Calculations on a neutral S vacancy (site 3 of 3) in NbS3SeW [P3m1, #156] (24-atom cell) with PBE+D3(BJ) yield a mean outward displacement of first-shell atoms from the defect site of -0.044 Å and a maximum host-atom displacement Δr_max of 0.048 Å.

With PBE, we obtain for the (0001) surface of Li2AuP [P63/mmc] (7.8 Å film) a density of states N(E) averaged over approximately EF ± 0.2 eV of 0.089 states/eV per atom.